{"compound": "Ca2Pd3O8", "space_group": "C2/m", "method": "r2SCAN", "frequency of the highest polar LO mode [1/cm]": 666}
{"compound": "AlNiBi2O6", "space_group": "R3, no. 146", "method": "r²SCAN+U and HSE06", "frequency of the highest polar LO mode [1/cm]": 650}